DFT results

According to HSE06, ZrTi2N3 [P-6m2, No. 187] has a theoretical band gap of 0.00 eV. According to optB88-vdW, MnAu4 [C2/m] (remark: not the ground state) has a theoretical band gap of 0.00 eV. At the AM05 level, TaHfWMo [F-43m, No. 216] (keeping the TaNbWMo lattice) shows a theoretical band gap of 0.00 eV. According to r2SCAN, tin monocarbide (SnC) [P42/mnm, No. 136] (+0.5% uniaxial deformation along [001]) has a theoretical band gap of 1.21 eV.